Calculated properties

crystal & space group & functional & result \\
\hline
La2U2Se7 & Imm2 & r2SCAN+rVV10 & magnetisation 0.16 T \\
lanthanum rhodium hydride La2Rh2H5 & Imma & r2SCAN & interband ε2 (0.5 eV) 37; interband ε2 (0.75 eV) 12; interband ε2 (1 eV) 6.6; interband ε2 (1.25 eV) 5.4; interband ε2 (1.5 eV) 6.0; interband ε2 (2 eV) 6.0 \\